DFT results

According to r2SCAN on HSE06 geometries, an interstitial H atom in hexagonal germanium dioxide (charge 0, spin 1/2, about C1 symmetry, nucleus: O with 2 Ge at 1.73 to 1.79 Å, 1.79 Å from the atom with the most spin) (remark: this charge is never the stable one) has a ¹⁷O quadrupolar coupling constant CQ of -7.91 MHz and a Voronoi spin population of the atom of 0.050 electrons.